- Au2VSb (P21/m): r2SCAN+rVV10 density 12.43 g/cm3, formation energy ΔEcp relative to the most competing phases 94 meV/atom, cohesion energy 3.89 eV/atom, N(EF) 0.43 per eV per atom
- Li3NbTe4 (P-43m), (100) surface: r2SCAN+rVV10 (remark: may be polar) specific surface energy 0.4 J/m²
- V5Pd2Au4 (I4/mmm): r²SCAN net spin moment 0.1 μB per atom
- Li2SiF6 (P321): r²SCAN modulus of rigidity (G) 31 GPa, E 78 GPa
- CsTaS4 (Cc): GW (G₀W₀@r2SCAN) calculated E_gap 2.5 eV
- YFe2B2 (I4/mmm): r²SCAN atomic volume 12 Å^3/atom
- ScMoN3 (C2/m): r²SCAN formation energy per atom -1.0 eV/atom
- K16LiCaV8Mn6H48 (Fm-3m): r2SCAN+rVV10 largest atom-resolved magnetic moment 3.52 Bohr magnetons, magnetization 0.49 T, magnitude of the spin polarization at the Fermi level 100 %, energy advantage of parallel spin alignment over the best alternative arrangement -33 meV per magnetic atom
- LiZnBeAlO4 (I-4): r2SCAN+rVV10 density 3.83 g/cm3, formation energy ΔEcp relative to the most competing phases 53 meV/atom, cohesion energy 5.42 eV/atom
- LuV2O6 (P-1): r2SCAN+U energy gain ΔE of the spin-spiral (SS) state vs. the lowest collinear state 0.0 meV per magnetic atom, departure from collinearity between the closest mutually rotated neighbouring moments in the spiral 0.00 deg, twist rate of the spin spiral 0 ° per nm
- Sc2Ir5AlB2 (P4/mbm): r²SCAN modulus of rigidity (G) 140 GPa, E 354 GPa
- Sc2Mo3 (I4/mmm): r²SCAN density 6.70 g/cm3, cohesion energy 4.91 eV/atom, N(EF) 0.715 per eV per atom
- La3MoAs5 (P21/c): r2SCAN+rVV10 atomic volume 26 Å^3/atom
- Fe2PdAg (P4/mmm): r²SCAN formation energy per atom -0.1 eV/atom
- MgB4O7 (Cmcm): r2SCAN+rVV10 density 3.31 g/cm3, formation energy ΔEcp relative to the most competing phases -28 meV/atom, cohesion energy 6.64 eV/atom
- VSiF7 (P-1): r2SCAN+U+rVV10 density 2.79 g/cm3, formation energy ΔEcp relative to the most competing phases 86 meV/atom